First-principles data

Task: estimate the HSE06 result for a (110)-oriented surface of intermetallic TiMo2 [#139] (11.0 Å film).
Answer: work function φ 4.59 eV